{"formula": "CdZnO₂", "sg": "#156", "case": "+0.75% axial strain in the [0001] direction", "xc": "DFT (PBEsol)", "cell volume per atom [Å³ per atom]": 14}
{"formula": "NbW3S2Se6", "sg": "Pm", "xc": "DFT (PBEsol)", "DOS within ~0.4 eV of EF [states/eV per atom]": 0.262}
{"formula": "SnWO5", "sg": "Pmm2", "xc": "DFT (PBEsol)", "remark": "doubtful: the gap is so narrow that the bands may be inverted", "hole eff. mass (directional harmonic avg.) [m_e]": 2.481}
{"formula": "AgGeF₆", "sg": "#2", "xc": "PET-MAD-S 1.6 (machine-learned potential)", "modulus of rigidity (Hill average) [GPa]": 16.22, "VRH Young's modulus [GPa]": 40.82, "Poisson's ratio (Hill)": 0.258, "longitudinal wave velocity of the polycrystalline aggregate [km s⁻¹]": 3.264, "speed of sound (shear waves, polycrystal) [km s⁻¹]": 1.864, "ΘD (elastic) [K]": 261.6}
{"formula": "NbTi₂MoS₈", "sg": "#187", "case": "-0.8% axial strain in the [112̄0] direction", "xc": "PBE+D3(BJ)", "cell volume per atom [Å³ per atom]": 18}
{"formula": "In₂SSe₂", "sg": "#156", "xc": "DFT (PBEsol)", "remark": "doubtful: it includes the strain energy of another functional's geometry", "E_f [eV per atom]": -0.5}
{"formula": "Ge₃SiO₈", "sg": "#12", "case": "under uniaxial strain of -2.4% in the [100] direction, other dimensions fixed", "xc": "DFT (PBEsol)", "strain energy Es [meV per atom]": 5.292, "tension-positive uniaxial stress [GPa]": -8.038}
{"formula": "Bi₂RuFeO₆", "sg": "#146", "case": "(0001) in-plane biaxial strain of -2%", "xc": "DFT (PBEsol)", "a [Å]": 5.506, "unit-cell parameter c [Å]": 13.82, "ρ [g/cm³]": 9.214, "mean distance to the closest neighbouring atom [Å]": 2.054, "shortest Ru–neighbor distance in the first coordination shell [Å]": 2.009, "largest Ru–ligand distance in the first coordination shell [Å]": 2.018}